First-principles data

We ran r2SCAN on an added carbon atom in amorphous Ta75Si25 (cell-averaged, highest barrier point of the easiest cell-spanning diffusion path) (remark: a learned potential made the glass) and found that its carbon–host closest-approach distance is 2.00 Å and its number of host atoms coordinating C is 5.